Computed values

DFT-LDA run on Mo2CoNi2 (I4mm), on the lattice of Fe2CoNi2 finished: magnetization M = 0.32 μB per atom
PET-MAD-S 1.6 (machine-learned potential) run on rhombohedral NbTaSi2 (R-3m), external pressure of 5 GPa finished: volume per atom = 16.2 Å³/atom
GGA-PBE run on rhombohedral NaNCO (R3m) finished: unit-cell parameter a = 3.682 Å, c = 15.19 Å, mass density = 1.816 g cm⁻³, avg. NN distance rNN = 1.522 Å, shortest N–neighbor distance in the first coordination shell = 1.194 Å, d_max from N to its first coordination shell = 1.194 Å [measured: a = 3.576, c = 15.1 Å, density = 1.937 g/cm³ (F5_1 type)]
r2SCAN meta-GGA run on hexagonal zinc telluride (P6_422), (0001) in-plane biaxial strain of +2.25% finished: theoretical lowest direct bandgap = 0.624 eV [measured: unstrained ZnTe (F-43m): band gap = 2.26 eV (bulk)]